DFT results

C6H18Si2Se [C2/c]
functional: HSE06+D3
density: 1.343 g/cm³
mean distance to the nearest neighbour: 1.193 Å
lattice constant a: 9.104 Å
lattice constant b: 10.87 Å
lattice constant c: 11.54 Å
β of the conventional cell: 102.5 °

NiPd4Mn4 [I4/mmm]
functional: PBEsol
density: 9.477 g/cm³
mean distance to the nearest neighbour: 2.629 Å
lattice constant a: 8.018 Å
lattice constant c: 3.838 Å
mean distance from the Mn site to its 12 nearest neighbours: 2.705 Å

CrNbW6Ta2 [Amm2]
functional: r2SCAN
density: 16.68 g/cm³
mean distance to the nearest neighbour: 2.712 Å
lattice constant a: 3.173 Å
lattice constant b: 4.507 Å
lattice constant c: 22.42 Å
mean distance from the Cr site to its 8 nearest neighbours: 2.714 Å

cubic NbBaO3
functional: r2SCAN
density: 6.705 g/cm³
mean distance to the nearest neighbour: 2.220 Å
lattice constant a: 4.100 Å
mean distance from the Nb site to its 6 nearest neighbours: 2.050 Å
measured: a = 4.085 Å (perovskite, first of two samples, powder diffraction)